DFT results

indium zinc oxide (amorphous, 2 In per 1 Zn), In atom (bonded to 5 O; 3.91 Å from the defect) at interstitial H (charge -1; as H on metal; nearest metals Zn at 1.7 Å, In at 2.1 Å, In at 3.0 Å, Zn at 3.3 Å and In at 3.9 Å) | r²SCAN (remark: such values missed their lab check, which had only other elements; a learned potential made the glass; usually not the lowest form at this charge) | quadrupole coupling constant C_Q of ¹¹⁵In: -172 MHz | asymmetry parameter of the nuclear quadrupole interaction: 0.29
indium zinc oxide (amorphous, 1 In per 3 Zn), In atom (with a share of the trapped electrons; neighbours O at 2.11, 2.21, 2.30 and 2.38 Å; nearest metal Zn at 2.86 Å; 1.42 Å from the defect) at an O vacancy with one H 4.1 Å away (charge -1; as H on metal; the missing O was bonded to 1 In and 3 Zn; the metals nearest to the vacant site are In at 1.4 Å, Zn at 1.8 Å, Zn at 2.1 Å, Zn at 2.7 Å and Zn at 3.3 Å) | LAK on r2SCAN geometries (remark: such values missed their lab check, which had only other elements; a learned potential made the glass; it may ionize in a larger cell; metals trap two of the electrons, and in HSE06 such forms are almost never as stable as charge +1) | quadrupole coupling constant C_Q of ¹¹⁵In: 169 MHz | asymmetry parameter of the nuclear quadrupole interaction: 0.38
indium zinc oxide (amorphous, 5 In per 1 Zn), In atom (bonded to 5 O at 2.08 to 2.15 Å), defect-free, quenched sample 3 | HSE06 on r2SCAN geometries (remark: such values missed their lab check, which had only other elements; a learned potential made the glass; the sign means little, as η is near 1) | quadrupole coupling constant C_Q of ¹¹⁵In: -132 MHz
amorphous In2O3, In atom (bonded to 5 O; to 6 O without the defect; 2.52 Å from the defect) at an O vacancy (charge +2; the missing O was bonded to 3 In; nearest metals In at 2.1 Å, In at 2.2 Å, In at 2.5 Å, In at 3.4 Å and In at 3.8 Å) | r²SCAN (remark: such values missed their lab check, which had only other elements; a learned potential made the glass) | quadrupole coupling constant C_Q of ¹¹⁵In: 276 MHz | asymmetry parameter of the nuclear quadrupole interaction: 0.58
indium gallium oxide (amorphous, 2 In per 1 Ga), In atom (bonded to 6 O; 2.54 Å from the defect) at interstitial H (charge -1; as a hydroxyl; nearest metals In at 2.4 Å, In at 2.5 Å, In at 2.5 Å, In at 2.9 Å and Ga at 3.2 Å) | LAK on r2SCAN geometries (remark: such values missed their lab check, which had only other elements; a learned potential made the glass; it may ionize in a larger cell; metals trap two of the electrons, and in HSE06 such forms are almost never as stable as charge +1; includes a lasting rearrangement of the glass) | quadrupole coupling constant C_Q of ¹¹⁵In: -194 MHz
amorphous In-Ga-Zn-O (In:Ga:Zn = 2:3:1), In atom (bonded to 6 O; 2.77 Å from the defect) at an O vacancy with one H 4.2 Å away (charge -1; as H on metal; the missing O was bonded to 2 In and 2 Ga; the metals nearest to the vacant site are In at 1.6 Å, Zn at 1.8 Å, Ga at 1.9 Å, Ga at 3.1 Å and Ga at 3.6 Å) | LAK on r2SCAN geometries (remark: such values missed their lab check, which had only other elements; a learned potential made the glass; it may ionize in a larger cell; metals trap two of the electrons, and in HSE06 such forms are almost never as stable as charge +1) | quadrupole coupling constant C_Q of ¹¹⁵In: 180 MHz
amorphous In-Ga-Zn-O (In:Ga:Zn = 3:2:1), In atom (bonded to 5 O; 2.99 Å from the defect) at interstitial H (charge +1; as a hydroxyl; nearest metals Ga at 2.2 Å, Ga at 2.4 Å, Zn at 2.5 Å, In at 3.0 Å and In at 3.0 Å) | LAK on r2SCAN geometries (remark: such values missed their lab check, which had only other elements; a learned potential made the glass) | quadrupole coupling constant C_Q of ¹¹⁵In: 254 MHz
amorphous In-Ga-Zn oxide (In:Ga:Zn = 10:1:1), In atom (bonded to 5 O; 3.09 Å from the defect) at an O vacancy holding one H (charge -1; as H on metal; the missing O was bonded to 2 In and 1 Ga; nearest metals In at 1.6 Å, In at 2.1 Å, Ga at 2.4 Å, Zn at 3.6 Å and In at 3.9 Å) | HSE06 on r2SCAN geometries (remark: such values missed their lab check, which had only other elements; a learned potential made the glass; it may ionize in a larger cell; metals trap two of the electrons, and in HSE06 such forms are almost never as stable as charge +1) | quadrupole coupling constant C_Q of ¹¹⁵In: -277 MHz